Computed values

Compound	System	Theory	Remark	Energy barrier with respect to the adsorbed state [eV]	E_TS − E(separated reactants) [eV]
amorphous Si3N4 with 4.3 NH2 and 4.3 NH per nm², carrying the product of RuO4 → RuO4* (with new covalent bonds)	reaction RuO2(μ-O)2* + H2 → (RuO2(μ-O)2·H2)* (with its H-H bond parted), supercell area of 1.16 nm²	r²SCAN+rVV10	not checked against measurements; a spin crossing wasn't calculated; its edge-sharing tetrahedra may be unusually reactive; one patch of a glass that a learned potential made; the precursor's own reaction is doubtful; the slab has a lower form	0.73	0.64